First-principles data

Crystal & Symmetry & System & Method & Result \\
\hline
Ruddlesden-Popper strontium orthostannate & I4/mmm, no. 139 & under 4 GPa pressure & PET-OMat-S (machine-learned potential) & cell volume per atom 15 Å3/atom \\
SnZnTi$_{6}$ & P$\bar{6}$m2, no. 187 & +1% biaxial strain in (11$\bar{2}$0), no Poisson relaxation & PBEsol & avg. NN distance r$_{NN}$ 2.855 Å; minimum first-shell distance around Ti 2.850 Å; largest Ti–ligand distance in the first coordination shell 2.906 Å \\